Relaxed structures from a DFT study of the etch step (*Br)(*P)GaBr2 → the surface without it + GaBr3(g) (GaBr3 leaving; once the site has reacted with 3 Br2) on bare GaP(110)

They can include metastable forms and reference structures, such as a clean host or a free molecule. Learned potentials proposed many of the starting structures, and made any amorphous part.

A slab (Br4Ga30P30), relaxed in r2SCAN+rVV10 with the first 24 atoms held:
64
Lattice="11.5331 0 0 0 10.8735 0 0 0 22.5" pbc="T T F"
P 1.923 1.507 6
P 5.767 1.509 6
P 9.61 1.507 6
P 1.922 6.945 6.001
P 5.767 6.945 6
P 9.611 6.945 6.001
Ga 0 0.376 6.609
Ga 3.845 0.375 6.609
Ga 7.688 0.375 6.609
Ga 0 5.812 6.609
Ga 3.845 5.813 6.609
Ga 7.689 5.813 6.609
Ga 1.923 2.694 8.055
Ga 5.767 2.695 8.055
Ga 9.611 2.694 8.055
P 0 4.058 8.123
P 3.844 4.06 8.124
P 7.689 4.06 8.124
Ga 1.922 8.131 8.055
Ga 5.767 8.131 8.055
Ga 9.611 8.131 8.055
P 0 9.496 8.125
P 3.844 9.496 8.125
P 7.689 9.496 8.125
P 1.923 1.332 10.001
P 5.772 1.34 10.008
P 9.604 1.366 10.04
Ga 7.688 5.447 10.048
Ga 3.85 5.47 10.04
Ga 11.529 5.458 10.036
P 9.606 6.828 10.046
P 1.92 6.84 10.058
P 5.773 6.842 10.064
Ga 3.852 10.843 10.078
Ga 7.703 10.839 10.081
Ga 11.511 10.855 10.054
Ga 1.927 2.765 11.845
Ga 5.771 2.728 11.892
P 11.516 4.047 11.924
Ga 9.606 2.658 12.028
P 3.854 4.071 11.951
P 7.699 4.051 11.961
P 3.849 9.521 12.029
P 7.692 9.527 12.027
P 11.518 9.477 11.986
Ga 1.942 8.124 12.083
Ga 5.781 8.133 12.093
Ga 9.575 8.103 12.064
Ga 11.333 0.322 13.516
Ga 0.006 5.763 13.475
Ga 3.847 5.793 13.515
Ga 7.677 5.781 13.513
P 1.904 1.355 13.745
P 5.811 1.33 13.784
Ga 7.853 0.065 13.93
Ga 3.861 0.001 13.965
P 9.596 1.61 14.144
P 1.909 6.905 14.106
P 5.764 6.917 14.124
P 9.624 6.888 14.1
Br 1.764 2.81 15.424
Br 5.84 2.801 15.462
Br 7.748 9.71 15.892
Br 3.684 9.845 16.008

A slab (Br4Ga30P30), relaxed in r2SCAN+rVV10 with the first 24 atoms held:
64
Lattice="11.5331 0 0 0 10.8735 0 0 0 25" pbc="T T F"
P 1.923 1.507 6
P 5.767 1.509 6
P 9.61 1.507 6
P 1.922 6.945 6.001
P 5.767 6.945 6
P 9.611 6.945 6.001
Ga 0 0.376 6.609
Ga 3.845 0.375 6.609
Ga 7.688 0.375 6.609
Ga 0 5.812 6.609
Ga 3.845 5.813 6.609
Ga 7.689 5.813 6.609
Ga 1.923 2.694 8.055
Ga 5.767 2.695 8.055
Ga 9.611 2.694 8.055
P 0 4.058 8.123
P 3.844 4.06 8.124
P 7.689 4.06 8.124
Ga 1.922 8.131 8.055
Ga 5.767 8.131 8.055
Ga 9.611 8.131 8.055
P 0 9.496 8.125
P 3.844 9.496 8.125
P 7.689 9.496 8.125
P 1.942 1.33 10.013
P 5.747 1.33 10.013
P 9.611 1.356 10.041
Ga 0.013 5.463 10.028
Ga 3.844 5.479 10.035
Ga 7.675 5.464 10.029
P 9.611 6.822 10.045
P 1.929 6.861 10.076
P 5.76 6.862 10.075
Ga 3.844 10.775 10.12
Ga 7.691 10.86 10.054
Ga 11.531 10.86 10.054
Ga 1.948 2.734 11.882
Ga 5.74 2.734 11.881
P -0.001 4.039 11.907
P 7.69 4.039 11.907
Ga 9.611 2.683 11.998
P 3.844 4.093 11.974
P 0.017 9.453 11.973
P 7.671 9.454 11.974
Ga 9.611 8.075 12.072
Ga 2.058 8.212 12.088
Ga 5.631 8.213 12.089
P 3.844 9.737 12.186
Ga 7.823 0.273 13.502
Ga 11.399 0.272 13.502
Ga 0.033 5.731 13.487
Ga 7.655 5.731 13.487
Ga 3.844 5.833 13.536
P 1.846 1.506 13.96
P 5.843 1.506 13.96
P 9.611 1.542 14.139
P 9.611 6.838 14.094
P 1.903 6.932 14.088
P 5.785 6.932 14.088
Ga 3.845 0.819 15.209
Br 1.037 3.162 15.272
Br 6.652 3.162 15.272
Br 3.845 9.484 15.819
Br 3.845 2.095 17.137

A slab (Br6Ga30P30), relaxed in r2SCAN+rVV10 with the first 24 atoms held:
66
Lattice="11.5331 0 0 0 10.8735 0 0 0 25" pbc="T T F"
P 1.923 1.507 6
P 5.767 1.509 6
P 9.61 1.507 6
P 1.922 6.945 6.001
P 5.767 6.945 6
P 9.611 6.945 6.001
Ga 0 0.376 6.609
Ga 3.845 0.375 6.609
Ga 7.688 0.375 6.609
Ga 0 5.812 6.609
Ga 3.845 5.813 6.609
Ga 7.689 5.813 6.609
Ga 1.923 2.694 8.055
Ga 5.767 2.695 8.055
Ga 9.611 2.694 8.055
P 0 4.058 8.123
P 3.844 4.06 8.124
P 7.689 4.06 8.124
Ga 1.922 8.131 8.055
Ga 5.767 8.131 8.055
Ga 9.611 8.131 8.055
P 0 9.496 8.125
P 3.844 9.496 8.125
P 7.689 9.496 8.125
P 1.941 1.321 10
P 5.741 1.314 9.995
P 9.62 1.331 10.024
Ga 0.018 5.471 10.032
Ga 3.84 5.479 10.03
Ga 7.674 5.475 10.028
P 9.611 6.839 10.067
P 1.929 6.866 10.074
P 5.756 6.861 10.068
Ga 0.013 10.836 10.088
Ga 3.835 10.764 10.118
Ga 7.685 10.857 10.056
Ga 1.967 2.688 11.883
Ga 5.721 2.714 11.85
Ga 9.627 2.764 11.875
P 0.036 4.043 11.919
P 7.672 4.028 11.9
P 3.84 4.083 11.954
P 0.021 9.504 12.033
P 7.663 9.462 11.986
Ga 9.644 8.099 12.111
Ga 2.029 8.21 12.092
Ga 5.622 8.207 12.075
P 3.835 9.725 12.179
Ga 0.041 5.744 13.501
Ga 7.671 5.732 13.463
Ga 3.848 5.814 13.523
Ga 7.619 0.252 13.555
P 9.65 1.341 13.817
P 1.92 1.478 13.955
P 5.696 1.516 13.967
Ga 0.07 10.832 13.969
P 9.608 6.826 14.106
P 1.921 6.927 14.089
P 5.796 6.917 14.055
Br 1.405 3.271 15.233
Br 6.176 3.348 15.195
Ga 3.779 0.672 15.266
Br 9.523 2.494 15.701
Br 4.002 9.318 15.726
Br 11.464 9.783 16.007
Br 3.825 1.749 17.309

A slab (Br6Ga30P30), relaxed in r2SCAN+rVV10 with the first 24 atoms held:
66
Lattice="11.5331 0 0 0 10.8735 0 0 0 25" pbc="T T F"
P 1.923 1.507 6
P 5.767 1.509 6
P 9.61 1.507 6
P 1.922 6.945 6.001
P 5.767 6.945 6
P 9.611 6.945 6.001
Ga 0 0.376 6.609
Ga 3.845 0.375 6.609
Ga 7.688 0.375 6.609
Ga 0 5.812 6.609
Ga 3.845 5.813 6.609
Ga 7.689 5.813 6.609
Ga 1.923 2.694 8.055
Ga 5.767 2.695 8.055
Ga 9.611 2.694 8.055
P 0 4.058 8.123
P 3.844 4.06 8.124
P 7.689 4.06 8.124
Ga 1.922 8.131 8.055
Ga 5.767 8.131 8.055
Ga 9.611 8.131 8.055
P 0 9.496 8.125
P 3.844 9.496 8.125
P 7.689 9.496 8.125
Ga 3.84 0.034 10.014
P 9.612 1.369 10.042
Ga 3.846 5.446 10.043
Ga 7.72 5.454 10.017
Ga 11.501 5.466 10.014
P 1.908 6.805 10.018
P 5.787 6.8 10.021
P 1.908 1.367 10.066
P 5.777 1.362 10.097
P 9.61 6.874 10.08
Ga 7.714 10.846 10.087
Ga 11.516 10.849 10.072
P 3.866 9.316 11.734
P 7.706 4.067 11.894
P 11.501 4.087 11.877
Ga 1.872 2.745 11.995
Ga 9.616 2.678 12.028
Ga 5.738 2.811 11.979
P 3.799 4.096 11.982
Ga 1.871 8.061 12.028
Ga 5.85 8.056 12.032
P 0.019 9.53 12.044
P 7.696 9.535 12.045
Ga 9.615 8.104 12.177
Ga 0.018 0.453 13.542
Ga 3.827 5.857 13.515
Ga 0.032 5.621 13.621
Ga 7.664 5.654 13.594
Br 3.86 10.532 13.61
Ga 7.842 0.24 13.787
P 9.671 1.57 14.113
P 5.773 6.934 14.081
P 1.895 6.959 14.088
P 1.857 1.761 14.181
P 9.615 6.808 14.166
P 6.058 1.82 14.252
Br 0.762 3.527 15.297
Br 7.136 3.596 15.296
Br 7.359 9.828 15.895
Ga 5.688 0.701 16.442
Br 3.672 10.611 16.945
Br 6.523 1.834 18.243

A slab (Br6Ga30P30), relaxed in r2SCAN+rVV10 with the first 24 atoms held:
66
Lattice="11.5331 0 0 0 10.8735 0 0 0 25" pbc="T T F"
P 1.923 1.507 6
P 5.767 1.509 6
P 9.61 1.507 6
P 1.922 6.945 6.001
P 5.767 6.945 6
P 9.611 6.945 6.001
Ga 0 0.376 6.609
Ga 3.845 0.375 6.609
Ga 7.688 0.375 6.609
Ga 0 5.812 6.609
Ga 3.845 5.813 6.609
Ga 7.689 5.813 6.609
Ga 1.923 2.694 8.055
Ga 5.767 2.695 8.055
Ga 9.611 2.694 8.055
P 0 4.058 8.123
P 3.844 4.06 8.124
P 7.689 4.06 8.124
Ga 1.922 8.131 8.055
Ga 5.767 8.131 8.055
Ga 9.611 8.131 8.055
P 0 9.496 8.125
P 3.844 9.496 8.125
P 7.689 9.496 8.125
P 1.942 1.31 10.016
P 5.769 1.306 9.976
P 9.594 1.336 10.021
Ga 3.857 5.503 10.011
Ga 7.676 5.475 10.028
Ga 11.523 5.483 10.008
P 9.604 6.848 10.067
P 1.918 6.864 10.115
P 5.766 6.875 10.071
Ga 3.859 10.778 10.118
Ga 7.695 10.818 10.065
Ga 11.513 10.847 10.09
P 11.507 3.962 11.794
Ga 5.81 2.634 11.884
Ga 1.982 2.747 11.852
P 3.921 4.032 11.86
P 7.687 4.049 11.885
Ga 9.562 2.631 11.988
Ga 2.023 8.368 12.041
P 7.678 9.483 12.036
Ga 9.62 8.085 12.121
Ga 5.652 8.23 12.072
P 11.503 9.543 12.079
P 3.871 9.76 12.202
Ga 7.637 0.421 13.499
Ga 11.413 5.481 13.486
Ga 4.085 5.658 13.459
Ga 7.67 5.676 13.525
P 1.942 6.61 13.73
Ga 11.286 0.271 13.794
P 5.579 1.427 13.901
P 1.692 1.657 13.966
P 9.464 1.627 14.125
P 9.629 6.785 14.149
P 5.82 6.95 14.105
Br 6.223 3.222 15.217
Br 0.884 3.4 15.227
Br 4.145 9.656 15.837
Ga 2.608 0.474 15.878
Br 1.839 6.951 15.927
Br 0.343 10.215 16.059
Br 2.932 1.835 17.687

A slab (Br3Ga29P30), relaxed in r2SCAN+rVV10 with the first 24 atoms held:
62
Lattice="11.5331 0 0 0 10.8735 0 0 0 25" pbc="T T F"
P 1.923 1.507 6
P 5.767 1.509 6
P 9.61 1.507 6
P 1.922 6.945 6.001
P 5.767 6.945 6
P 9.611 6.945 6.001
Ga 0 0.376 6.609
Ga 3.845 0.375 6.609
Ga 7.688 0.375 6.609
Ga 0 5.812 6.609
Ga 3.845 5.813 6.609
Ga 7.689 5.813 6.609
Ga 1.923 2.694 8.055
Ga 5.767 2.695 8.055
Ga 9.611 2.694 8.055
P 0 4.058 8.123
P 3.844 4.06 8.124
P 7.689 4.06 8.124
Ga 1.922 8.131 8.055
Ga 5.767 8.131 8.055
Ga 9.611 8.131 8.055
P 0 9.496 8.125
P 3.844 9.496 8.125
P 7.689 9.496 8.125
P 1.941 1.333 10.019
P 5.762 1.326 10
P 9.602 1.364 10.042
Ga 3.863 5.464 10.034
Ga 7.675 5.459 10.041
Ga 11.52 5.474 10.015
P 1.927 6.829 10.041
P 9.602 6.838 10.065
P 5.765 6.857 10.073
Ga 3.854 10.788 10.126
Ga 7.697 10.84 10.063
Ga 11.523 10.865 10.059
Ga 5.772 2.632 11.942
P -0.001 4.024 11.855
P 3.856 4.027 11.929
P 7.665 4.05 11.926
Ga 2.04 8.311 11.901
Ga 1.919 2.661 11.954
Ga 9.586 2.691 12.011
P 7.687 9.481 12.017
P 11.529 9.512 12.019
Ga 9.621 8.089 12.104
Ga 5.655 8.228 12.057
P 3.854 9.727 12.2
Ga 7.72 0.414 13.479
Ga 11.436 0.434 13.496
Ga 4.066 5.692 13.501
Ga 7.663 5.706 13.541
Ga 11.422 5.535 13.57
P 1.942 6.729 13.717
P 5.651 1.363 13.946
P 1.906 1.498 14.024
P 9.569 1.586 14.131
P 5.815 6.982 14.122
P 9.612 6.831 14.168
Br 6.291 3.156 15.268
Br 1.078 3.31 15.253
Br 1.896 8.023 15.525
